DFT results

At the r²SCAN-D4//PBE0-D3(BJ) level, the gas-phase reaction BCl2(NiPr2) → BCl2(NHiPr) + propene (remark: not checked against measurements) shows a ΔH_298K for the reaction of 54.2 kJ/mol.

At the CCSD(T)//PBE0-D3(BJ) level, the gas-phase reaction InMe2(dmp) + H2O → InMe(OH)(dmp) + CH4 (dmp: 3-dimethylaminopropyl) (remark: not checked against measurements) shows a ΔH_298K for the reaction of -72.5 kJ/mol.

According to CCSD(T)//PBE0-D3(BJ), the gas-phase reaction Ti(N(CH3)2)2Cl2 → Ti(CH3NCH2)Cl2 + HN(CH3)2 (remark: not checked against measurements) has a ΔH_298K of reaction of 222.7 kJ/mol.

At the CCSD(T)//ωB97X-D3(BJ) level, the homogeneous gas-phase protolytic reaction between Al(CH3)2Cl and HCOOH producing Al(HCOO)(CH3)Cl and CH4 shows a 298 K reaction enthalpy of -206.9 kJ/mol.